First-principles data

compound, space group, system, functional, volume per atom [Å³ per atom]
In3GaS4Te2, Cm, -, DFT-PBEsol, 28.5
Ti3Mo, Cmcm, -, BEEF-vdW, 16.5
InScAl3N5, R3m, +1.2% uniaxial deformation along [0001], DFT-HSE06, 12.2
SrCa4O5, C2/m, -0.8% equibiaxial strain in (001), DFT-r2SCAN, 14.3